## clean (110) surface of RuAl, reacted ZnMe2 (split into CH3Zn (on Ru) and CH3 (on Al and Ru)), adsorption density 1.00 nm⁻²
r2SCAN on r2SCAN+rVV10 geometries results
remark: other products may be lower
work function after adsorption: 4.61 eV

## bare Ru(0001), adsorbed product of the step TiCl3* → TiCl2* + Cl* (earlier: TiCl4 dissociates at its bond to Cl), coverage 0.99 per nm²
r2SCAN on r2SCAN+rVV10 geometries results
remark: the product may have lower forms
work function after adsorption: 4.74 eV

## bare (111)-oriented iridium surface, reacted SiCl4 (split into Cl3Si (on Ir) and Cl (on Ir)), adsorption density 0.98 nm⁻²
r2SCAN on r2SCAN+rVV10 geometries results
remark: other products may be lower
work function after adsorption: 5.46 eV

## bare (111)-oriented copper surface, adsorbed atomic S, adsorption density 1.14 nm⁻²
r2SCAN on r2SCAN+rVV10 geometries results
work function after adsorption: 5.08 eV

## bare (110)-oriented molybdenum surface, adsorbed product of the step W(CO)6 → W(CO)5* + CO*, adsorption density 0.89 nm⁻²
r2SCAN on r2SCAN+rVV10 geometries results
remark: the product may have lower forms
work function after adsorption: 5.11 eV

## pristine CoSi$_{2}$(111) terminated by a complete Si–Co–Si triple layer, intact adsorbed H2O, adsorption density 0.91 nm⁻²
r2SCAN on r2SCAN+rVV10 geometries results
work function after adsorption: 4.64 eV

## bare C54-phase TiSi$_{2}$(001), reacted AlMe2Cl (inserted into a surface bond), adsorption density 0.64 nm⁻²
r2SCAN on r2SCAN+rVV10 geometries results
remark: the thin slab distorts; the surface is metastable, as it has a lower form; other products may be lower
work function after adsorption: 3.83 eV

## bare (111)-oriented rhodium surface, intact adsorbed AsH3, adsorption density 1.01 nm⁻²
r2SCAN on r2SCAN+rVV10 geometries results
remark: at best metastable, as a reacted form is lower
work function after adsorption: 4.45 eV

## clean (100) surface of TiN, intact adsorbed acetone, adsorption density 0.86 nm⁻²
r2SCAN on r2SCAN+rVV10 geometries results
work function after adsorption: 3.29 eV